Simulation summary

Crystal & System & Method & Result \\
\hline
intermediate complex in the ligand exchange TaF$_{5}$ + BCl$_{3}$ → TaClF$_{4}$ + BCl$_{2}$F in the gas phase & singlet, with both the old and the new bonds & ωB97X-D3(BJ) & Ta–F distance (bond broken in the reaction) 2.16 Å; Mayer bond order for the tantalum–fluorine bond that undergoes cleavage in the reaction 0.36; B–Cl distance (bond broken in the reaction) 2.08 Å; Mayer bond order for the boron–chlorine bond that undergoes cleavage in the reaction 0.64; tantalum–chlorine distance for the bond that the reaction forms 2.48 Å; MBO(Ta–Cl) for the bond formed during the reaction 0.69 \\
gas-phase adduct of TaF$_{5}$ with CH$_{3}$OH preceding protonolysis to Ta(CH$_{3}$O)F$_{4}$ and HF & singlet & ωB97X-D3(BJ) & Ta–F distance (bond broken in the reaction) 1.89 Å; Mayer bond order for the tantalum–fluorine bond that undergoes cleavage in the reaction 0.97; H–O distance (bond broken in the reaction) 0.97 Å; Mayer bond order for the hydrogen–oxygen bond that undergoes cleavage in the reaction 0.94; tantalum–oxygen distance for the bond that the reaction forms 2.24 Å; MBO(Ta–O) for the bond formed during the reaction 0.38 \\
the gas-phase abstraction TaF5 + H → TaF4 + HF & - & ωB97X-D3(BJ) & R_Ta–F (reacting bond in reactant 1) 1.85 Å; BO_Mayer(Ta–F) of the reacting bond in reactant 1 1.07; Ta Hirshfeld charge (first reactant) 1.04 e \\
pre-reaction complex for the gas-phase abstraction reaction TaF$_{5}$ + CH$_{3}$ → TaF$_{4}$ + CH$_{3}$F & doublet & ωB97X-D3(BJ) & Ta–F distance (bond broken in the reaction) 1.88 Å; Mayer bond order for the tantalum–fluorine bond that undergoes cleavage in the reaction 1.03; carbon–fluorine distance for the bond that the reaction forms 2.96 Å; MBO(C–F) for the bond formed during the reaction 0.00 \\
homogeneous gas reaction in which TaF$_{5}$ and SiH$_{2}$Cl$_{2}$ swap ligands to yield TaClF$_{4}$ and SiH$_{2}$ClF & - & ωB97X-D3(BJ) & R_Ta–F (reacting bond in reactant 1) 1.85 Å; BO_Mayer(Ta–F) of the reacting bond in reactant 1 1.07; Ta Hirshfeld charge (first reactant) 1.04 e; reacting Si-Cl bond distance in reactant 2 2.04 Å; Mayer bond order of the reacting Si-Cl bond in the second reactant 1.18; q$_{Hirshfeld}$(Si) in reactant 2 0.35 e \\
transition structure for forming TaF$_{4}$ and SiCl$_{3}$F from TaF$_{5}$ and SiCl$_{3}$ by gas-phase abstraction & doublet path & ωB97X-D3(BJ) & length of the Ta-F bond being cleaved 2.00 Å; Mayer bond order of the scissile tantalum–fluorine bond 0.66; length of the forming Si–F bond 2.22 Å; Mayer bond index for the forming Si-F bond 0.28 \\
gaseous TaF4(NH2)⁺ & doublet, cation of: amidotetrafluorotantalum & ωB97X-D3(BJ) & tantalum–fluorine distance (centre to ligand) 1.824 Å; distance between Ta and N 2.302 Å; narrowest F–Ta–F angle 99 degrees; θ$_{max}$(F–Ta–F) 119 degrees; smallest angle between Ta–F and Ta–N bonds at the same Ta atom 81 degrees; max. bond angle F-Ta-N 179 degrees \\
the gas-phase ligand exchange TaF5 + AlCl3 → TaClF4 + AlCl2F & - & ωB97X-D3(BJ) & R_Ta–F (reacting bond in reactant 1) 1.85 Å; BO_Mayer(Ta–F) of the reacting bond in reactant 1 1.07; Ta Hirshfeld charge (first reactant) 1.04 e; reacting Al-Cl bond distance in reactant 2 2.07 Å; Mayer bond order of the reacting Al-Cl bond in the second reactant 1.27; q$_{Hirshfeld}$(Al) in reactant 2 0.54 e \\
gas-phase ligand-exchange TS for TaF$_{5}$ + SiCl$_{4}$ → TaClF$_{4}$ + SiCl$_{3}$F & singlet path & ωB97X-D3(BJ) & length of the Ta-F bond being cleaved 2.11 Å; Mayer bond order of the scissile tantalum–fluorine bond 0.41; length of the Si-Cl bond being cleaved 2.38 Å; Mayer bond order of the scissile silicon–chlorine bond 0.61; length of the forming Ta–Cl bond 2.48 Å; Mayer bond index for the forming Ta-Cl bond 0.63 \\
gaseous TaFCl4⁺ & doublet, cation of: tetrachlorofluorotantalum & ωB97X-D3(BJ) & distance between Ta and F 1.826 Å; minimum Ta–Cl distance between central atom and ligand 2.203 Å; longest centre–ligand distance r$_{max}$(Ta–Cl) 2.411 Å; narrowest Cl–Ta–Cl angle 64 degrees; θ$_{max}$(Cl–Ta–Cl) 125 degrees; smallest angle between Ta–Cl and Ta–F bonds at the same Ta atom 86 degrees \\
gas-phase reaction TaF$_{5}$ + HCOOH → Ta(HCOO)F$_{4}$ + HF & - & ωB97X-D3(BJ) & R_Ta–F (reacting bond in reactant 1) 1.85 Å; BO_Mayer(Ta–F) of the reacting bond in reactant 1 1.07; Ta Hirshfeld charge (first reactant) 1.04 e; reacting H-O bond distance in reactant 2 0.97 Å; Mayer bond order of the reacting H-O bond in the second reactant 0.95 \\
product complex (PC) for the ligand exchange TaF$_{5}$(g) + Al(C$_{2}$H$_{5}$)$_{3}$(g) → Ta(C$_{2}$H$_{5}$)F$_{4}$(g) + Al(C$_{2}$H$_{5}$)$_{2}$F(g) & singlet & ωB97X-D3(BJ) & Ta–F distance (bond broken in the reaction) 2.11 Å; Mayer bond order for the tantalum–fluorine bond that undergoes cleavage in the reaction 0.46; Al–C distance (bond broken in the reaction) 4.44 Å; Mayer bond order for the aluminum–carbon bond that undergoes cleavage in the reaction 0.00; tantalum–carbon distance for the bond that the reaction forms 2.13 Å; MBO(Ta–C) for the bond formed during the reaction 1.10 \\